| Compound | Space group | Theory | Volume-normalised absorption cross-section of a small spherical particle in water over 400–700 nm [μm²/μm³] | Volume-normalised absorption cross-section of a small spherical particle in water over 700–1350 nm [μm²/μm³] |
|---|---|---|---|---|
| TiCrRhAl | F-43m | r²SCAN | 10 | 2.8 |
| Bi1 Ca1 | P4/mmm, #123 | r2SCAN+rVV10 | 33 | 1.1 |
| NbPt12Al3 | P4/mmm | r²SCAN | 8.8 | 2.7 |
| Mg2TiGa | P4/mmm | r²SCAN | 15 | 3.5 |
| Y3Mg3Ag2Au | P-62m | r²SCAN | 26 | 5.6 |
| Au12 Pd3 Pt1 | P4/mmm, #123 | r²SCAN | 19 | 5.6 |
| PaSc3Ru3 | R3m | r²SCAN | 9.7 | 3.7 |
| Ba2 Ga3 Pt4 Sb1 | P-4m2, #115 | r²SCAN | 26 | 4.8 |
| In3 Ir2 Ni1 Y3 | P-62m, #189 | r²SCAN | 16 | 5.6 |
| S5 Sc6 Si1 | C2/m, #12 | r²SCAN | 21 | 22 |
| Cu1 Sr1 Zn1 | P-6m2, #187 | r²SCAN | 30 | 8.4 |
| Au1 Ca1 Ga1 | Pnma, #62 | r²SCAN | 20 | 6.8 |